Computed values

SbB₃O₆ (C2) by r2SCAN => gap slope with pressure -45.1 meV/GPa, calculated gap slope with log volume 1.82 eV, hydrostatic bulk modulus 40.4 GPa
YBi7Ti6O24 (P1) by r2SCAN => gap slope with pressure 0.7 meV/GPa, calculated gap slope with log volume -0.06 eV, calculated least direct gap slope with log volume -1.61 eV, hydrostatic bulk modulus 86.0 GPa
LiScS₂ (R3̄m) by r2SCAN => gap slope with pressure -37.6 meV/GPa, calculated gap slope with log volume 2.16 eV, calculated least direct gap slope with log volume -0.11 eV, hydrostatic bulk modulus 57.5 GPa
MgMn₂Si₄O₁₂ (C2) by r2SCAN+U => gap slope with pressure 12.5 meV/GPa, calculated gap slope with log volume -1.72 eV, calculated least direct gap slope with log volume -1.33 eV, log moment slope with log volume 0.21, hydrostatic bulk modulus 137 GPa
Rb3MgH5 (I4/mcm) by r2SCAN => gap slope with pressure -48.7 meV/GPa, calculated gap slope with log volume 0.68 eV, calculated least direct gap slope with log volume 1.16 eV, hydrostatic bulk modulus 14.0 GPa
MgV₄O₈F₄ (P1) by r2SCAN+U => gap slope with pressure -11.0 meV/GPa, calculated gap slope with log volume 0.55 eV, calculated least direct gap slope with log volume 1.08 eV, log moment slope with log volume 0.03, hydrostatic bulk modulus 49.8 GPa
La₅V₂O₁₂ (C2) by r2SCAN+U => gap slope with pressure -9.1 meV/GPa, calculated gap slope with log volume 1.16 eV, calculated least direct gap slope with log volume -0.33 eV, log moment slope with log volume 0.04, hydrostatic bulk modulus 127 GPa
Fe₃(O₂)₄(PO₄)₂ (P1̄) by r2SCAN+U+rVV10 => gap slope with pressure -8.3 meV/GPa, calculated gap slope with log volume 0.12 eV, calculated least direct gap slope with log volume 0.21 eV, log moment slope with log volume 0.03, hydrostatic bulk modulus 13.8 GPa